DFT results

CdPb2SeTe2(110) surface (C2/m), 12.5 Å film / HISS / ionisation energy 5.30 eV
AsAuSr(11-20) surface (P-6m2), 8.9 Å film / N12-SX (remark: doubtful: this k-mesh is coarse for a metal) / ionisation energy 3.65 eV
Ge4SiSn(100) surface (I-4m2), 6.1 Å film, hydrogen-capped / hybrid DFT (HSE06) / ionisation energy 4.82 eV
BiF3 (bismuth(III) fluoride) (Cmcm), (110) surface plane, 13.7 Å film / DFT (r2SCAN) / ionisation energy 7.76 eV
Pb3SSe2(010) surface (C2/c), 19.2 Å film / hybrid DFT (HSE06) / ionisation energy 4.64 eV
Sb2S3 (diantimony trisulfide) (P21/m), sheet, 1 layer / rVV10 / ionisation energy 5.35 eV
KMnCl3 (P4/mbm), (100) surface, 6.9 Å film / DFT (r2SCAN) (remark: not the ground state) / ionisation energy 5.50 eV
Al2O6PbZr(11-20) surface (P-3m1), 6.9 Å film / DFT (PBEsol) / ionisation energy 4.56 eV